Calculated properties

Compound; Symmetry; Case; Method; Remark; Energy of formation [eV]
orthorhombic MoHfAs2; Imm2; neutral Mo(As) (next to 2 Hf and 4 Mo), 36-atom cell, μ_i = μ_i(pure element); GGA-PBEsol; -; 3.10
monoclinic VNbSnS6; Cm; neutral Vac(S) (next to 2 Sn and 1 V), 27-atom cell, μ_i = μ_i(pure element); r2SCAN+D3(BJ); doubtful: it includes the strain energy of another functional's geometry; 1.35